Calculated properties

formula & system & functional & carbon-13 contact hyperfine coupling [MHz] & ¹³C anisotropic hyperfine parameter b (A∥ = a + 2b) [MHz] & site spin magnetisation (Voronoi-cell integration) [electrons] & net s-electron spin within the atom's projector augmented-wave sphere [electrons] & net p-electron spin within the atom's projector augmented-wave sphere [electrons] \\
\hline
cubic diamond (carbon) & Ge substitutional adjacent to the vacancy, charge -1, spin 1/2, about C2h symmetry, nucleus: C with 4 C at 1.52 to 1.56 Å, 1.52 Å from the atom with the most spin, mean of 4 alike & DFT-HSE06 & -7.41 & 1.56 & 0.005 & -0.001 & 0.003 \\